DFT results

Crystal, Symmetry, Case, Theory, Remark, Ionization potential (semilocal DFT) [eV], Electron affinity (semilocal DFT) [eV]
K7AsS2, Cmcm, (131) surface, r²SCAN+rVV10, -, 1.88, 0.75
Hf2ZrO6, Pbcn, "(010) face, against: GaN", r2SCAN, about 0.9 eV less on a face of like energy, 7.58, 2.49
ZnAl2SiN4, Pmn21, (110) surface, r2SCAN, -, 6.07, 1.77
Cs3Be2AsS2, C2/m, (001) face, r²SCAN+rVV10, -, 1.67, -0.47
Ga2AlGe3As3O18, P312, "(0001) surface, against: Si", r²SCAN+rVV10, -, 9.59, 6.70
Pb4O3Br2, Pbam, "(100) face, against: water", r²SCAN+rVV10, -, 5.79, 3.75
InGa5O8F2, C2/m, (001) surface, r²SCAN+rVV10, -, 9.18, 6.56
PbHg2S2O6F8, P-3, (0001) face, r²SCAN+rVV10, -, 8.27, 6.17